{"compound": "bare Ru(0001)", "system": "(1-ethyl-1,4-cyclohexadiene)(ethylbenzene)ruthenium adsorbed on a full inhibitor layer of (dimethylamino)trimethylsilane (bound by SiMe3(NMe2) → SiC5H14N* + ½ H2; 1.9 per nm²), less one molecule per cell,, 1.57 nm² cell", "method": "r2SCAN+rVV10", "shortest distance from the molecule's Ru to the surface's Ru [Å]": 2.69, "shortest distance from the molecule's C to the surface's Ru [Å]": 2.15, "height of the precursor's Ru above the undisturbed layer's top heavy atom [Å]": -2.3, "net Bader charge of the adsorbed molecule [e]": -0.71}